{"formula": "ligand-exchange pathway from TaH2I3 + BH3 to TaH3I2 + BH2I in the gas phase", "xc": "ωB97X-D3(BJ)", "new Ta–H bond length in the first product [Å]": 1.72, "first-product Mayer bond order for the newly created Ta–H bond": 0.95, "Hirshfeld charge of Ta in the first product [e]": 0.38, "d(B–I) of the new bond in the second product [Å]": 2.10, "BO_Mayer(B–I) of the new bond in product 2": 1.36, "charge on the boron centre in the second product by Hirshfeld partitioning [e]": 0.12}